DFT results

| Crystal | Symmetry | Case | Functional | Computed band gap [eV] | measured |
|---|---|---|---|---|---|
| BaCa₂Sb₂ | No. 164 | keeping the BaCa₂Bi₂ lattice | HSE06@PBE | 1.74 | - |
| WMoS3Te | P3m1 | -4.5% biaxial strain in the (0001) plane, other dimensions held | HSE06@PBE | 0.91 | - |
| Sr₂InVO₆ | No. 225 | - | PW91 | 1.69 | - |
| ordered Hf₀.₂₅Ti₀.₇₅O₂ | No. 12 | - | HSE06 | 3.49 | - |
| Co₃Al | No. 71 | - | BLYP | 0.00 | - |
| hafnium silicate (HfSiO₄) | No. 44 | 7.5 GPa | r²SCAN | 5.06 | HfSiO4 (amorphous) at ambient pressure: band gap = 6.0 eV |
| ordered AlAs₀.₇₅Sb₀.₂₅ | No. 160 | - | GW (G₀W₀@PBE) | 1.42 | - |
| TiAl2 | Cmmm | +2.4% uniaxial strain along [100], other dimensions held | r2SCAN+rVV10 | 0.00 | - |
| Ba₂SrRu₃O₉ | No. 123 | - | PBEsol | 0.00 | - |
| Sr2ZrTiO6 | I4/m | - | optB88-vdW | 2.65 | - |
| aluminium chloride (AlCl₃) | - | two-dimensional crystal | HSE06@PBE | 7.00 | - |
| Mn₂CoNiSb₂ | No. 160 | (11-20) plane strained biaxially by -1.6% | PBE | 0.00 | - |